Simulation summary

Calculations on a near-interface indium vacancy at the Al$_2$O$_3$/In$_{0.5}$Ga$_{0.5}$As(001) interface with cation termination (9.3 Å into the In0.5Ga0.5As from interface 2, the lower cation-terminated (001) face of In0.5Ga0.5As against Al2O3, at a site bonded to 4 As) with HISS (remark: one site in one model; a metastable level in HSE06; the same calculation in HSE06 missed its lab check) yield a thermodynamic charge-state transition energy (-1/-2) from the valence band top of In$_{0.5}$Ga$_{0.5}$As of 0.56 eV. Calculations on As on Ga's site near the interface of pseudomorphic In0.5Ga0.5As on InP(001) (8.1 Å into the In0.5Ga0.5As from interface 1, at a site bonded to 4 As) with TASK (remark: one site in one model; the same calculation in HSE06 missed its lab check) yield a thermodynamic charge-state transition energy (+2/+1) from the valence band top of In$_{0.5}$Ga$_{0.5}$As of 0.11 eV and a thermodynamic charge-state transition energy (+1/0) from the valence band top of In$_{0.5}$Ga$_{0.5}$As of 0.43 eV.